Simulation summary

Task: estimate the AM05 result for Pd at the Zn position (PdZn) in ZnCdLi2P2 (No. 160) (+2% biaxial strain in the (0001) plane (cubic {111}), 1 in 4 substituted) (remark: doubtful).
Answer: substitutional energy 0.53 eV

Task: estimate the DFT-PBEsol result for a neutral Ti-on-Cr antisite (TiCr) in CrTiC2 (No. 166) (28-atom simulation cell).
Answer: average DOS within approximately ±0.4 eV of the Fermi level 0.507 states/eV per atom

Q: What does r2SCAN+rVV10 give for a 2D slab of WSSe (No. 8) (2 layers thick) (remark: doubtful)?
A: The conduction band minimum below the vacuum level is 4.02 eV.

Task: estimate the DFT (LDA) result for a neutral vacancy on the La sublattice (VLa) in LaKC4 (No. 5) (24-atom cell, μ_i = μ_i(pure element)) (remark: doubtful: it includes the strain energy of another functional's geometry).
Answer: formation enthalpy 5.98 eV